When Mo6YSe8 in #148 is calculated with r2SCAN meta-GGA, the shear modulus G is 39 GPa and the Young's modulus of elasticity is 100 GPa.
When Sc2O2S in #194 is calculated with r2SCAN+rVV10, the net spin moment is 0.00 μB/atom.
We ran r2SCAN+rVV10 on W2NCl9 in #14 and found that its lattice energy is 215.2 kJ mol⁻¹.
We ran r2SCAN meta-GGA on the (112) surface of NiRhSn4 in I422 (no spin) and found that its workfunction is 4.44 eV.
We ran r2SCAN meta-GGA on MoTi5N6 in #12 and found that its degree of elongation of the equilibrium particle shape is 1, its flatness of the equilibrium crystal shape is 1.011, its average surface energy γ_avg of the Wulff particle is 1.39 J/m², its formation energy at a particle size of 5 nm is -1.553 eV per atom and its degree of sphericity of the equilibrium crystal habit is 0.81.
We ran r2SCAN+rVV10 on Tl2PbMo2O8 in R-3m and found that its vertical energy gap from the conduction band edge to the next band up is 0.00 eV, its minimum splitting between the top two valence bands near the VBM is 0.22 eV, its hole effective mass in the lightest direction is 1.48 m₀, its hole effective mass in the heaviest direction is 3.09 m₀, its abs(E_v↑ − E_v↓) is 0.00 eV and its vertical energy spacing from the valence band edge to the next band below is 0.38 eV.
When SnRe2Ti3 in #123 is calculated with r2SCAN meta-GGA, the cell volume per atom is 16.2 Å3/atom.
We ran r2SCAN meta-GGA on Ga8Co2Mn in #123 and found that its maximum on-site magnetic moment is 3.42 μ_B, its saturation magnetisation μ_0M_s is 0.05 T, its Fermi-level spin polarization magnitude is 9 % and its FM stabilisation energy against the most favourable competing order is -57 meV per magnetic atom.
When Ti4HfN6 in #63 is calculated with DFT-LDA, the ΔE_f is -1.98 eV per atom.
When Ti15Cu8SbO40 in #1 is calculated with r2SCAN meta-GGA, the shear modulus G is 62 GPa and the Young's modulus of elasticity is 167 GPa.
We ran r2SCAN meta-GGA on Sn8ZnBe7Sb16 in #82 and found that its calculated bandgap energy is 0.31 eV.
We ran r2SCAN meta-GGA on RbBO2 in #167 and found that its ΔE_f is -2.44 eV per atom. Experiment gives RbBO2 (R-3c) a formation enthalpy of -971 kJ/mol, or -2.516 eV/atom (298 K).
When N_i in PdFe3 in #225 is calculated with r2SCAN meta-GGA, the E_b of one added N atom is -0.69 eV, the relaxation volume of one N interstitial is 8.0 Å³ and the M_tot(host cell + one N atom) − M_tot(host cell) is -0.72 μ_B.
When Sn7RhAg16Se16S8 in #6 is calculated with r2SCAN+rVV10, the volumetric mass density is 5.72 g/cm3, the energy relative to the most stable decomposition products is 81 meV/atom, the cohesive energy (E_coh) is 3.33 eV per atom and the D(E_F) is 0.21 per eV per atom.
We ran HSE06 hybrid DFT on BiAl2P in #122 and found that its net spin moment is 0.00 μB/atom.
We ran r2SCAN meta-GGA on the AlOs (210) surface in #221 and found that its surface energy γ is 2.84 J/m².